Task: estimate the r2SCAN result for high-pressure orthorhombic FeP4 (at 300 K).
Answer: κ_lat 35 W/(m K), phonon thermal conductivity of the isotopically pure crystal 36 W/(m K), phonon thermal conductivity κph in grains of size 100 nm 20 W/(m K), lattice contribution to the thermal diffusivity 15 mm²/s, heat capacity at constant volume (Cv) 2.36 MJ/(m³ K) and anharmonic phonon line width in % of frequency (heat-capacity-weighted average) 0.21